DFT results

Q: What does DFT (r2SCAN) give for TiTa3Al3 (P-6m2)?
A: The formation energy per atom is -0.3 eV atom⁻¹.

Task: estimate the the Bethe-Salpeter equation for an X-ray absorption spectrum (on r2SCAN's bands) result for Cs2SnCl4 (I4/mmm) (remark: at one of Cl's 2 sites).
Answer: BSE absorption cross-section at the first Cl K-edge peak 0.22 Mb

Q: What does Ziman's formula (on r2SCAN's electron-phonon coupling, with PBEsol's spin-orbit correction) give for La3SnO (Pm-3m)?
A: The temperature coefficient of the phonon-limited resistivity at 300 K (r2SCAN, with any spin-orbit correction) is 0.352 % per K.

Task: estimate the DFT (r2SCAN) result for Sc6Ir12Ga2Al3Sn (P4/mmm).
Answer: theoretical E_g 0.0 eV

Task: estimate the r2SCAN+rVV10 result for alpha-Bi2Te3 (0001).
Answer: E_vac − E_VBM 5.7 eV
Experiment gives Bi2Te3 (R-3m) an ionisation energy of 5.3 eV (photoemission threshold).

Task: estimate the hybrid DFT (HSE06) result for YReBeB3 (Pbam).
Answer: theoretical E_g 0.0 eV

Task: estimate the r2SCAN+rVV10 result for CdIn3SnP5 (011) (C2221).
Answer: E_surf 0.8 J m⁻²

Task: estimate the r2SCAN+U result for MgFeRhO4 (101) (Imma) (remark: may be polar).
Answer: E_surf 1.7 J m⁻²

Task: estimate the DFT (r2SCAN) result for rhombohedral Ca3SiO5 (01-12).
Answer: E_surf 1.3 J m⁻²

Task: estimate the r2SCAN+rVV10 result for Tb2MnVO8 (100) (I-4m2) (remark: 4f levels left out).
Answer: E_vac − E_VBM 6.2 eV

Q: What does DFT (r2SCAN) give for Zn5Ga12O2N14 (010) (Imm2) (remark: may be polar)?
A: The E_surf is 1.0 J m⁻².

Q: What does DFT (r2SCAN) give for Er7In9O24 (R-3) (remark: 4f moments left out)?
A: The net magnetic moment μ is 0.0 μB per atom.